DFT results

[r2SCAN+rVV10] (101) surface of α-cristobalite SiO₂ with 4.9 Q³ silanols/nm², band of the Si-O stretch of OH bonded to Si (mixed with the bend of OH bonded to Si; motion of the slab's own bonds; the lower in wavenumber of 2 such; 2 modes per cell) at the reacting site after the step O-Ru(C5H5)* + H2O + H2O → O-Ru(OH)* + CpH + H2O (earlier: RuCp2 binds at O-H and loses Cp as CpH), computational cell 1.6 nm² in area (remark: the product may have lower forms): mean bond distance of the stretching bonds = 1.635 Å, Cartesian IFC between the bonded atoms in the bond direction = 25.4 eV/Å², contribution of the assigned motion to the band = 63 %
[DFT-HSE06] monoclinic gallium oxide, Sb_Ga center, charge +1, spin 1/2, on the Ga site with 6 O at a mean 2.00 Å, about Cs symmetry, nucleus: O with 3 Ga at 1.89 to 2.15 Å and 1 Sb at 2.09 Å, 2.09 Å from the atom with the most spin (remark: this charge is never the stable one): ¹⁷O A_iso = -83.4 MHz, anisotropic part b of the ¹⁷O hyperfine interaction (A∥ = a_iso + 2b) = -13.2 MHz, ∫(ρ↑ − ρ↓) dV over the atom's Voronoi cell = 0.081 electrons, local s-channel spin population (PAW-sphere projection) = 0.009 electrons, spin-up minus spin-down p occupation in the atom's PAW sphere = 0.063 electrons
[LAK ΔSCF on r2SCAN geometries] amorphous In-Ga oxide (In:Ga = 1:5), O atom (neighbours Ga at 1.84 Å (which has 4 O), Ga at 1.84 Å (4 O), In at 2.26 Å (6 O)), defect-free, quenched sample 3 (remark: not checked against measurements; a learned potential made the glass): O 1s core-level binding energy shift relative to the O average in the defect-free film = -0.07 eV
[PBEsol on r2SCAN geometries] Ru₂Al₃ [I4/mmm, No. 139], Au_Al center, most favorable crystallographically distinct site (remark: not checked against measurements): dissolution energy of Au with elemental bulk Au and Al as reference states = 2.01 eV